Simulation summary

In-Ga-Zn oxide (amorphous, 2:1:2 metal atomic ratio), In atom (neighbours O at 2.07, 2.10, 2.12 and 2.20 Å; nearest metal In at 3.13 Å; 2.05 Å from the defect) with the most spin in its sphere at an O vacancy with one H 3.6 Å away (charge 0; as H on metal; the missing O was bonded to 1 In, 1 Ga and 1 Zn; the metals nearest to the vacant site are In at 1.9 Å, In at 2.0 Å, In at 2.1 Å, In at 3.3 Å and In at 3.8 Å) by r2SCAN meta-GGA (remark: a learned potential made the glass; this form is never the stable one in HSE06) => s-channel spin population in the atom's projector augmented-wave sphere 0.063 electrons, p-orbital spin population in the atom's PAW sphere 0.039 electrons, l = 2 spin population in the atom's PAW augmentation sphere 0.008 electrons
amorphous InGaZnO4, In atom (neighbours O at 2.09, 2.11, 2.12, 2.25 and 2.28 Å; nearest metal Zn at 3.06 Å; 4.1 Å from the defect) at an O vacancy holding one H (charge 0; as H on metal; the missing O was bonded to 1 In, 1 Ga and 2 Zn; nearest metals Ga at 2.0 Å, Zn at 2.2 Å, In at 2.3 Å, Zn at 2.4 Å and In at 3.5 Å) by r2SCAN meta-GGA (remark: a learned potential made the glass; it may ionize in a larger cell; this form is never the stable one in HSE06) => s-channel spin population in the atom's projector augmented-wave sphere 0.007 electrons, p-orbital spin population in the atom's PAW sphere 0.003 electrons, l = 2 spin population in the atom's PAW augmentation sphere 0.001 electrons
In-Ga-Zn oxide (amorphous, 1:2:1 metal atomic ratio), In atom (neighbours O at 2.11, 2.12, 2.17, 2.24 and 2.44 Å; nearest metal Ga at 3.10 Å; 2.47 Å from the defect) at an O vacancy with one H 3.4 Å away (charge 0; as H on metal; the missing O was bonded to 1 In, 2 Ga and 1 Zn; the metals nearest to the vacant site are In at 1.8 Å, Zn at 2.0 Å, Ga at 2.5 Å, Ga at 3.2 Å and Ga at 3.3 Å) by LAK on r2SCAN geometries (remark: a learned potential made the glass; this form is never the stable one in HSE06) => s-channel spin population in the atom's projector augmented-wave sphere 0.001 electrons, p-orbital spin population in the atom's PAW sphere 0.001 electrons, l = 2 spin population in the atom's PAW augmentation sphere 0.000 electrons
In-Ga-Zn oxide (amorphous, 2:3:1 metal atomic ratio), In atom (neighbours O at 2.08, 2.10, 2.10, 2.20, 2.25 and 2.26 Å; nearest metal Ga at 2.99 Å; 6.74 Å from the defect) at an O vacancy holding one H (charge 0; as H on metal; the missing O was bonded to 1 In, 2 Ga and 1 Zn; nearest metals Ga at 1.8 Å, Ga at 2.2 Å, In at 2.4 Å, Zn at 2.9 Å and Ga at 3.6 Å) by r2SCAN meta-GGA (remark: a learned potential made the glass; it may ionize in a larger cell; this form is never the stable one in HSE06) => s-channel spin population in the atom's projector augmented-wave sphere 0.006 electrons, p-orbital spin population in the atom's PAW sphere 0.001 electrons, l = 2 spin population in the atom's PAW augmentation sphere 0.001 electrons
amorphous Ga-Zn oxide (Ga:Zn = 1:1), H atom (neighbours Ga at 1.69 Å (which has 3 O), Zn at 1.83 Å (4 O); nearest O at 2.60 and 2.81 Å) at an O vacancy holding one H (charge 0; as H on metal; the missing O was bonded to 1 Ga and 2 Zn; nearest metals Ga at 1.7 Å, Zn at 2.0 Å, Zn at 2.1 Å, Ga at 2.9 Å and Zn at 3.3 Å) by r2SCAN meta-GGA (remark: a learned potential made the glass; it may ionize in a larger cell; this form is never the stable one in HSE06) => s-channel spin population in the atom's projector augmented-wave sphere 0.029 electrons
amorphous In-Zn oxide (In:Zn = 5:1), In atom (neighbours O at 2.05, 2.18, 2.18, 2.18 and 2.41 Å; nearest metal Zn at 3.18 Å; 6.72 Å from the defect) at an O vacancy holding one H (charge 0; as H on metal; the missing O was bonded to 3 In; nearest metals In at 2.1 Å, In at 2.1 Å, In at 2.2 Å, In at 3.1 Å and Zn at 3.5 Å) by r2SCAN meta-GGA (remark: a learned potential made the glass; the structure isn't a minimum in HSE06; it may ionize in a larger cell; this form is never the stable one in HSE06) => s-channel spin population in the atom's projector augmented-wave sphere 0.005 electrons, p-orbital spin population in the atom's PAW sphere 0.002 electrons, l = 2 spin population in the atom's PAW augmentation sphere 0.001 electrons
In-Ga-Zn oxide (amorphous, 1:3:2 metal atomic ratio), In atom (neighbours O at 2.12, 2.14, 2.20, 2.20, 2.21 and 2.25 Å; nearest metal In at 3.19 Å; 5.07 Å from the defect) at an O vacancy with one H 4.2 Å away (charge 0; as H on metal; the missing O was bonded to 2 In and 1 Ga; the metals nearest to the vacant site are Ga at 1.9 Å, Zn at 1.9 Å, Zn at 2.3 Å, In at 3.1 Å and Ga at 3.8 Å) by LAK on r2SCAN geometries (remark: a learned potential made the glass; this form is never the stable one in HSE06) => s-channel spin population in the atom's projector augmented-wave sphere 0.003 electrons, p-orbital spin population in the atom's PAW sphere 0.002 electrons, l = 2 spin population in the atom's PAW augmentation sphere 0.001 electrons
amorphous Ga-Zn oxide (Ga:Zn = 1:2), Zn atom (neighbours O at 1.92, 1.95, 2.04 and 2.23 Å; nearest metal Zn at 2.87 Å; 5.14 Å from the defect) at an O vacancy holding one H (charge 0; as H on metal; the missing O was bonded to 1 Ga and 3 Zn; nearest metals Ga at 1.7 Å, Zn at 2.0 Å, Zn at 2.8 Å, Zn at 3.1 Å and Ga at 3.5 Å) by r2SCAN meta-GGA (remark: a learned potential made the glass; the structure isn't a minimum in HSE06; it may ionize in a larger cell; this form is never the stable one in HSE06) => s-channel spin population in the atom's projector augmented-wave sphere 0.008 electrons, p-orbital spin population in the atom's PAW sphere 0.006 electrons, l = 2 spin population in the atom's PAW augmentation sphere 0.004 electrons
amorphous InGaO_x (In/Ga = 1/5), Ga atom (neighbours O at 1.82, 1.85, 1.91 and 2.04 Å; nearest metal Ga at 2.98 Å; 4.96 Å from the defect) at an O vacancy holding one H (charge 0; as H on metal; the missing O was bonded to 3 Ga; nearest metals Ga at 1.9 Å, Ga at 1.9 Å, Ga at 2.5 Å, Ga at 3.3 Å and Ga at 3.5 Å) by HSE06 on r2SCAN geometries (remark: a learned potential made the glass; this form is never the stable one in HSE06) => s-channel spin population in the atom's projector augmented-wave sphere 0.014 electrons, p-orbital spin population in the atom's PAW sphere 0.028 electrons, l = 2 spin population in the atom's PAW augmentation sphere 0.013 electrons
amorphous GaZnO_x (Ga/Zn = 5/1), Ga atom (neighbours O at 1.84, 1.89, 1.92, 2.06 and 2.09 Å; nearest metal Ga at 2.88 Å; 2.98 Å from the defect) at an O vacancy (charge +1; the missing O was bonded to 4 Ga; nearest metals Ga at 1.8 Å, Ga at 2.0 Å, Ga at 2.2 Å, Ga at 2.4 Å and Ga at 3.0 Å) by HSE06 on r2SCAN geometries (remark: a learned potential made the glass; this form is never the stable one in HSE06) => s-channel spin population in the atom's projector augmented-wave sphere 0.006 electrons, p-orbital spin population in the atom's PAW sphere 0.005 electrons, l = 2 spin population in the atom's PAW augmentation sphere 0.001 electrons
amorphous GaZnO_x (Ga/Zn = 2/1), O atom (neighbours Ga at 1.83 Å (which has 4 O), Ga at 1.83 Å (3 O), Zn at 1.99 Å (4 O); 3.3 Å from the defect) at an O vacancy (charge +1; the missing O was bonded to 2 Ga and 1 Zn; nearest metals Ga at 1.8 Å, Zn at 1.9 Å, Ga at 2.2 Å, Ga at 2.7 Å and Zn at 3.3 Å) by LAK on r2SCAN geometries (remark: a learned potential made the glass; this form is never the stable one in HSE06) => s-channel spin population in the atom's projector augmented-wave sphere 0.006 electrons, p-orbital spin population in the atom's PAW sphere 0.057 electrons
In-Ga-Zn oxide (amorphous, 1:3:6 metal atomic ratio), In atom (neighbours O at 2.06, 2.11, 2.16, 2.17 and 2.33 Å; nearest metal Ga at 3.11 Å; 4.69 Å from the defect) at an O vacancy holding one H (charge 0; as H on metal; the missing O was bonded to 2 Ga and 2 Zn; nearest metals Zn at 2.0 Å, Zn at 2.1 Å, Ga at 2.1 Å, Ga at 2.3 Å and Zn at 3.1 Å) by LAK on r2SCAN geometries (remark: a learned potential made the glass; this form is never the stable one in HSE06) => s-channel spin population in the atom's projector augmented-wave sphere 0.004 electrons, p-orbital spin population in the atom's PAW sphere 0.003 electrons, l = 2 spin population in the atom's PAW augmentation sphere 0.001 electrons
amorphous In-Ga-Zn oxide (In:Ga:Zn = 3:1:2), Ga atom (neighbours O at 1.85, 1.87 and 1.89 Å; nearest metal Zn at 2.89 Å; 1.78 Å from the defect) with the most spin in its sphere at an O vacancy with one H 3.6 Å away (charge 0; as H on metal; the missing O was bonded to 3 In and 1 Ga; the metals nearest to the vacant site are Zn at 1.7 Å, Ga at 1.8 Å, In at 2.5 Å, Zn at 2.9 Å and Zn at 3.5 Å) by HSE06 on r2SCAN geometries (remark: a learned potential made the glass; this form is never the stable one in HSE06) => s-channel spin population in the atom's projector augmented-wave sphere 0.085 electrons, p-orbital spin population in the atom's PAW sphere 0.097 electrons, l = 2 spin population in the atom's PAW augmentation sphere 0.013 electrons
amorphous In-Ga oxide (In:Ga = 1:2), Ga atom (neighbours O at 1.85, 1.91, 1.99 and 2.07 Å; nearest metal Ga at 2.63 Å; 1.87 Å from the defect) with the most spin in its sphere at an O vacancy holding one H (charge 0; as H on metal; the missing O was bonded to 3 Ga; nearest metals Ga at 1.6 Å, Ga at 1.9 Å, Ga at 2.3 Å, In at 3.3 Å and In at 3.7 Å) by LAK on r2SCAN geometries (remark: a learned potential made the glass; it may ionize in a larger cell; this form is never the stable one in HSE06) => s-channel spin population in the atom's projector augmented-wave sphere 0.095 electrons, p-orbital spin population in the atom's PAW sphere 0.082 electrons, l = 2 spin population in the atom's PAW augmentation sphere 0.011 electrons
In-Ga-Zn oxide (amorphous, 5:1:6 metal atomic ratio), H atom (neighbours Zn at 1.62 Å (which has 3 O), Zn at 1.81 Å (4 O), Zn at 1.90 Å (4 O); nearest O at 2.30 and 2.56 Å) at an O vacancy with one H 4.0 Å away (charge 0; as H on metal; the missing O was bonded to 4 Zn; the metals nearest to the vacant site are Zn at 1.7 Å, Zn at 1.9 Å, Zn at 2.0 Å, In at 2.5 Å and Zn at 3.2 Å) by LAK on r2SCAN geometries (remark: a learned potential made the glass; it may ionize in a larger cell; this form is never the stable one in HSE06) => s-channel spin population in the atom's projector augmented-wave sphere 0.005 electrons
amorphous Ga2O3, Ga atom (neighbours O at 1.89 and 1.92 Å; H at 1.58 Å; nearest metal Ga at 3.03 Å; 1.2 Å from the defect) with the most spin in its sphere at an O vacancy with one H 2.1 Å away (charge 0; as H on metal; the missing O was bonded to 2 Ga; the metals nearest to the vacant site are Ga at 1.2 Å, Ga at 2.2 Å, Ga at 3.2 Å, Ga at 3.5 Å and Ga at 3.5 Å) by HSE06 on r2SCAN geometries (remark: a learned potential made the glass; this form is never the stable one in HSE06) => s-channel spin population in the atom's projector augmented-wave sphere 0.080 electrons, p-orbital spin population in the atom's PAW sphere 0.157 electrons, l = 2 spin population in the atom's PAW augmentation sphere 0.007 electrons